DFT results

[optB88-vdW] Ca2Pd3As [R-3m] (remark: doubtful: it includes the strain energy of another functional's geometry): formation energy per atom = -0.81 eV per atom
[MACE-MPA-0 (machine-learned potential)] CsLiCdO2 [C2/m]: formation energy per atom = -1.40 eV per atom